First-principles data

crystal  case  method  remark  result
CC(O)CCO adsorbed on Mo(321)  -  r²SCAN+rVV10//rev-vdW-DF2  the same calculation in rev-vdW-DF2 missed its lab check  formation energy (gas-phase references: CH4, H2O, H2) 3.80 eV
missing oxygen atom in amorphous In-Zn oxide with an In-to-Zn atomic ratio of 1:1  4-site average, 2 In + 2 Zn around O, EF = E_CBM, chemical potential from ½O2  HSE06  a learned potential made the glass; not checked against measurements; some of its traps are shallow in r2SCAN, and may ionise in a larger cell  defect formation energy E^f[X^q] for q = 0 3.30 eV
cyclo[CH(SiCl)CHCHCHCH] adsorbed on Ni/Si-terminated NiSi(010) (axes b < a < c)  -  rev-vdW-DF2  this method missed its lab check  energy of formation from HCl(g), SiH4(g), CH4(g) and H2(g) 2.63 eV
Ti(cyclo[CCHCHCHCH]) adsorbed on Si-terminated TiSi(210) (axes b < c < a)  -  RPBE//rev-vdW-DF2  the same calculation in rev-vdW-DF2 missed its lab check  ΔEf (vs. Ti(s), CH4(g), H2(g)) 6.20 eV
a Si vacancy near the interface of Si4O5N2 on Si(001)  0.6 Å into the Si from interface 2, at a site bonded to 2 O + 2 Si, Fermi level at the VBM of Si, against Si  HSE06  one site in one model; a nearby site is lower; a lower state of another sort isn't counted; the defect moves or rebonds away from this site; includes a wider rearrangement of the stack; probably a metastable form; not checked against measurements  E^f (q = -2) 5.13 eV
interstitial O in amorphous In-Ga oxide (In:Ga = 1:2)  at a site where it rests at charge 0 as a peroxide ion, with O bonded to Ga at 1.95 Å, In at 2.25 Å, and O bonded to Ga at 1.97 Å, In at 2.30 Å, Fermi level at the conduction band minimum, against ½O2  r2SCAN  a learned potential made the glass; not checked against measurements, and a related check on crystals missed; one site in one model  defect formation energy E^f[X^q] for q = 0 0.84 eV
nitrogen substituting for oxygen in amorphous InGaZnO4 generated with a cooling rate of 3 K/ps  site-averaged, EF at the CBM, relative to ½N2 and ½O2  HISS  a learned potential made the glass; not checked against measurements, and a related check on crystals missed  defect formation energy E^f[X^q] for q = +1 6.28 eV; defect formation energy E^f[X^q] for q = -1 3.55 eV
cyclo[CCHCHCHCHCHCHCH]* on Al-terminated θ-CuAl2(001)  -  RPBE//rev-vdW-DF2  the same calculation in rev-vdW-DF2 missed its lab check  formation energy (reference species: CH4(g), H2(g)) 11.08 eV
Ta(C2H4)F4 adsorbed on Al-terminated Al3Ta(110)  -  RPBE//rev-vdW-DF2  the same calculation in rev-vdW-DF2 missed its lab check; some starts fell apart, so it may be short-lived  formation energy relative to Ta(s), CH4(g), HF(g) and H2(g) -3.01 eV
an interstitial O2 molecule in amorphous Ga-Zn oxide (Ga:Zn = 1:2)  at a site beside a void where it rests at charge 0 as a triplet O2 molecule, with O bonded to no metal, and O bonded to Zn at 2.48 Å, Fermi level at the conduction band minimum, against O2 gas  DD-PBE0  a learned potential made the glass; not checked against measurements, and a related check on crystals missed; without dispersion; one site in one model  defect formation energy E^f[X^q] for q = -1 -0.93 eV
Zn(hfac) adsorbed on Cu(111)  hfac: hexafluoroacetylacetonate  rev-vdW-DF2  this method missed its lab check  formation energy w.r.t. Zn(s) + H2O(g) + CH4(g) + HF(g) + H2(g) 8.57 eV
fluorine interstitial defect in amorphous In-Ga-Zn oxide of metal composition In:Ga:Zn = 1:3:6  fluoride site in the -1 state, F–cation distances 1.95 Å (Ga) and 2.02 Å (Zn), EF at the CB edge, ref. ½F2  HISS  a learned potential made the glass; not checked against measurements; one site in one model  defect formation energy E^f[X^q] for q = -1 -4.42 eV